Calculated properties

amorphous Ga-Zn oxide (Ga:Zn = 1:2), metal with a share of the trapped electrons at an O vacancy (charge 0)
functional: LAK on r2SCAN geometries
remark: such values missed their lab check; a learned potential made the glass; some sites include a lasting rearrangement of the glass
⁶⁷Zn nuclear quadrupole coupling constant C_Q (mean absolute value, 24 sites with Zn in that position): 25.2 MHz
24-site minimum of the magnitude of C_Q = eQV_zz/h for Zn-67 where the atom in question is Zn: 9.0 MHz
highest absolute value of C_Q(⁶⁷Zn) across 24 Zn-occupied sites: 49.3 MHz
1σ dispersion in the magnitude of C_Q (e²qQ/h) for ⁶⁷Zn over 24 zinc sites: 11.7 MHz
mean ⁶⁷Zn abs(C_Q), 4 sites bonded to 2 O: 44.8 MHz
mean ⁶⁷Zn abs(C_Q), 19 sites bonded to 3 O: 20.9 MHz

missing O atom near the interface of amorphous La2O3 with amorphous HfO2, within a-HfO2, 4.1 Å beyond interface 2, first shell of 3 Hf
functional: HSE06 hybrid DFT
remark: one site in one model; a metastable level; the glass itself may hold the carrier; this method missed its lab check; includes rebonding
vertical charge transition level above the VBM of amorphous La2O3 (charge 0 → -1): 4.92 eV
reorganization energy in the final charge state, q = 0 → -1: 0.67 eV
vertical charge transition level above the VBM of amorphous La2O3 (charge -1 → 0): 3.28 eV
reorganization energy in the final charge state, q = -1 → 0: 0.97 eV
total mass-weighted displacement, 0/-1: 5.0 amu^½ Å

hydroxylated m-HfO2(-111) with 2.3 terminal and 2.3 bridging OH groups per nm², reaction O-Sn(NMe2)3* + H2O → O-Sn(NMe2)2(OH)* + HNMe2 (co-reactant's ligand exchange; following O-H* + Sn(NMe2)4 → O-Sn(NMe2)3* + HNMe2; the grafted Sn is bonded to two O of the surface), 1.31 nm² slab cell
functional: transition-state theory on HSE06-D3(BJ)//r2SCAN+rVV10
remark: r2SCAN+rVV10 missed its lab check on barriers; a higher saddle may lie on the way; the barrier may be largely the molecule's release from another site
log rate (base 10, s⁻¹ per free site) with the gas at 1 Torr as the initial state, at 300 °C: 1.1
log rate (base 10, s⁻¹ per free site) with the gas at 1 Torr as the initial state, at 400 °C: 1.3
lg(k/s⁻¹), adsorbed state → TS, at 100 °C: -4.5
lg(k/s⁻¹), adsorbed state → TS, at 200 °C: -0.6
lg(k/s⁻¹), adsorbed state → TS, at 300 °C: 1.9
lg(k/s⁻¹), adsorbed state → TS, at 400 °C: 3.7

SiO2/Si(111), Si atom (bonded to 4 Si at 2.36 to 2.42 Å; 2.4 Å from the defect's centre; 1.5 Å into the Si from the interface) at a Si vacancy (charge 0; 0.9 Å into the Si from the interface) in a stack
functional: r2SCAN ΔSCF on HSE06 geometries
remark: atoms' shifts narrowly missed their lab check; one small model of the interface; the frozen core made Si's shifts 12% too large in test molecules
Si 2p XPS chemical shift from the mean binding energy inside the defect-free silicon: -0.14 eV

a-In–Ga–Zn–O with cation ratio In:Ga:Zn = 3:2:1, Ga atom (bonded to 4 O; to 5 O without the defect; 2.76 Å from the defect) at an O vacancy holding two H (charge +2; as one H on metal and a hydroxyl; the missing O was bonded to 1 In, 1 Ga and 1 Zn; nearest metals Zn at 1.9 Å, Ga at 1.9 Å, In at 2.3 Å, Ga at 3.3 Å and In at 3.7 Å)
functional: r2SCAN meta-GGA
remark: such values missed their lab check; a learned potential made the glass; the sign means little, as η is near 1
C_Q(⁷¹Ga): -13.3 MHz
electric field gradient asymmetry parameter: 0.97

cubic indium(III) phosphide (No. 216), Si_In-H_i complex, charge +1, spin 1/2, about C3v symmetry, nucleus: In with 4 P at 2.55 to 2.56 Å, 6.23 Å from the atom with the most spin, mean of 3 alike
functional: DD-PBE0 on HSE06 geometries
remark: this charge is never the stable one
spin-up minus spin-down electron count in the atom's Voronoi cell: 0.005 electrons

an adlayer of CO on Al/Cu-terminated θ-CuAl2(101), 1.41 nm² cell
functional: RPBE//rev-vdW-DF2
remark: not checked against measurements; at best metastable in rev-vdW-DF2; a forced packing, past saturation
average chemisorption or physisorption energy per adsorbate at 15.6 per nm², negative if bound: 0.12 eV

Si_3≡Si• + O near the HfSiO4/Si(001) interface, in the silicon layer, 0.6 Å away from interface 2 with HfSiO4, bottom (001) face
functional: TASK
remark: one site in one model; one charge is only metastable; a lower structure may be missing; the passivant also bonds to other atoms; the defect moves or rebonds away from this site; includes a wider rearrangement of the stack; the same calculation in HSE06 missed its lab check
Et − Ev (0/-1), Si: -0.82 eV

heterostructure of Al2O3 on 4H-SiC with (0001) substrate orientation, O atom (bonded to 1 C at 1.49 Å and 2 Al at 1.75 to 2.17 Å; 2.1 Å from the defect's centre; 0.6 Å into the amorphous Al2O3 from the interface at the C face (000-1) of 4H-SiC) at an O vacancy (charge +2; 1.8 Å into the amorphous Al2O3 from the interface at the C face (000-1) of 4H-SiC) in a stack
functional: r2SCAN ΔSCF on HSE06 geometries
remark: atoms' shifts narrowly missed their lab check; one small model of the interface; includes a wider rearrangement of the stack; atoms move off their sites
O 1s BE shift vs. the same atom without the defect: 1.39 eV

the reaction Ru(acac)3* → Ru(acac)2* + acac* on Ru(10-15) precovered with 5.9 NH per nm², 1.69 nm² cell, acac: acetylacetonate
functional: rev-vdW-DF2
remark: this method missed its lab check on clean surfaces' barriers; the layer rearranges into a higher form than its reference, and a lower one may exist; the search may have missed a lower arrangement of the layer; the clean surface was searched harder than the layer
change in apparent activation energy relative to the clean surface, both measured from the gas phase: 2.78 eV

NiSi(010) surface step SiH3I(ad) → SiH3(ad) + I(ad) (Ni/Si-terminated, cell edges b < a < c)
functional: r2SCAN+rVV10//rev-vdW-DF2
remark: not checked against measurements; a pose with a barely broken bond is lower
ΔE of reaction with adsorbates at infinite separation: -0.69 eV

the gas-phase dissociative electron attachment e⁻ + CrCp(OH) → CrCp⁻ + OH
functional: CCSD(T)//ωB97X-D3(BJ)
remark: not checked against measurements
reaction threshold energy from thermochemistry at 0 K: 3.74 eV

clean silver (111) surface, ordered monolayer of the thiol C11H25NS (R-SH → RS* + ½ H2, R = 11-aminoundecyl), packing density 4.63 molecules/nm², 1 per supercell
functional: r2SCAN+rVV10 on rev-vdW-DF2 geometries
remark: this kind of calculation missed its lab check; without the metal adatoms that real thiolates bind; such changes were mostly too negative
work function change upon coating: -0.98 eV

Y- and Cl-doped o-ZrO2 (Pca2₁), Y on 3.12% of cation sites and Cl on 1.56% of anion sites, stress-free, Zr31YO63Cl SQS supercell, one configuration
functional: r2SCAN meta-GGA
remark: not checked against measurements
bulk modulus (Voigt–Reuss–Hill average): 195 GPa
Hill-averaged shear modulus: 102 GPa

Zr in place of one Rh atom 4.5 Å below the stepped Rh(211) surface
functional: r2SCAN+rVV10 on rescaled rev-vdW-DF2 geometries
remark: the same calculation in rev-vdW-DF2 missed its lab check on pure metals; the slab may have a lower magnetic state
substitution energy of Zr for Rh relative to bulk Zr and bulk Rh: -2.04 eV

aqueous conversion of [Ce(C2O4)2(H2O)5] (capped square antiprismatic, singlet, ligand bound by 4 carboxyl O) to [Ce(C2O4)2(H2O)4] (square antiprismatic, singlet, ligand bound by 4 carboxyl O), balanced by liquid water; ligand, in any protonation state: oxalate
functional: r2SCAN-D4/SMD//B3LYP-D4 with no outer waters
remark: not checked against measurements
Gibbs energy change under standard-state conditions at 25 °C: -2.4 kJ mol⁻¹

Ta-on-Si substitutional defect at a C11b MoSi2 (112)/[1-10] symmetric tilt boundary, solute concentration per unit boundary area: 1.22 nm⁻²
functional: GGA-PBEsol
remark: not checked against measurements
segregation energy relative to the equivalent site in bulk MoSi2 (negative if bound), most stable site: -2.27 eV

(100)-oriented silicon with 10.2 × 10¹⁴ chlorine atoms/cm² added to its bare p(2×2) asymmetric-dimer surface, one impact of a neutral 50 eV Ar atom, normal incidence (polar angle 0°), impact parameter 0.1 Å to the highest atom (Cl), 0.10 Å to Cl 1.0 Å above the top and 1.68 Å to Si at the top, slab temperature 0 K, depths below the host's topmost atom, negative above
functional: r2SCAN molecular dynamics
remark: one trajectory, not a mean
kinetic energy of the projectile at t = 0.8 fs: 50.01 eV
kinetic energy of the projectile at t = 5 fs: 49.89 eV
kinetic energy of the projectile at t = 9.2 fs: 48.63 eV
kinetic energy of the projectile at t = 13.6 fs: 40.65 eV
kinetic energy of the projectile at t = 18.9 fs: 12.86 eV
kinetic energy of the projectile at t = 20.3 fs: 7.27 eV

ligand redistribution BBr(CH3)2(g) + Al(CH3)3(g) → B(CH3)3(g) + Al(CH3)2Br(g)
functional: ωB97M-V//ωB97X-D3(BJ)
remark: not checked against measurements
enthalpy of reaction at 298 K: -85.6 kJ mol⁻¹
reaction Gibbs energy ΔrG at 100 °C and 1 bar: -83.1 kJ mol⁻¹
reaction Gibbs energy ΔrG at 200 °C and 1 bar: -82.2 kJ mol⁻¹
reaction Gibbs energy ΔrG at 300 °C and 1 bar: -81.2 kJ mol⁻¹
reaction Gibbs energy ΔrG at 400 °C and 1 bar: -80.1 kJ mol⁻¹

reactant complex of the gas-phase abstraction Rh(MeCp)(chd) + NH2 → Rh(cyclo[C(CH2)CHCHCHCH])(chd) + NH3, doublet; chd: 1,3-cyclohexadiene
functional: ωB97M-V//ωB97X-D3(BJ)
remark: not checked against measurements
H_rel (298 K, separated reactants as zero): -0.6 kJ mol⁻¹

one Si atom on free-standing monolayer h-BN with a six-atom hole (one ring) whose 6 rim atoms each carry one H, at a site where it displaces an atom of the sheet
functional: r2SCAN+rVV10
remark: bonds of the sheet break open
out-of-plane distance from the sheet's midplane: 1.17 Å
in-plane distance from the defect centre: 1.35 Å
shortest distance between the guest Si and the H atoms of the sheet: 1.51 Å
shortest distance between the guest Si and the B atoms of the sheet: 2.05 Å

hexagonal boron nitride, Be_B-V_N complex, at the measured lattice, charge -1, spin 1/2, about C2v symmetry, nucleus: N with 3 B at 1.43 to 1.47 Å, 1.47 Å from the atom with the most spin, mean of 2 alike
functional: HSE06 hybrid DFT
l = 1 component of the spin population in the atom's PAW sphere: -0.005 electrons

perovskite SrTiO3 with 1 In for Ti and 1 Nb for Ti in 8 formula units, lowest arrangement found, stress-free, space group P1, pseudocubic axes a ≤ b ≤ c
functional: PBEsol on r2SCAN+rVV10 geometries
remark: not checked against measurements
⟨Z*aa⟩ of O: -3.02 e
average O Born charge Z* parallel to b: -2.89 e
average Born effective charge of O along the c axis: -3.02 e

Ir(hfac)(CO)2 adsorbed on Ir(111) precovered with 1.2 hfac per nm², 1.61 nm² cell, hfac: hexafluoroacetylacetonate
functional: optB88-vdW//rev-vdW-DF2
remark: the same calculation in rev-vdW-DF2 missed its lab check on clean surfaces
E_ads (negative if bound): -3.04 eV
ΔE_ads relative to the clean surface (positive = weaker adsorption): -0.20 eV